Computed values

compound; symmetry; method; result
CsRbO; F-43m; hybrid DFT (HSE06); "theoretical least direct gap 3.42 eV; density 4.56 g/cm³; energy above competing phases 55 meV/atom"
TeSe3O8; Pm; DFT (r2SCAN); theoretical least direct gap 3.91 eV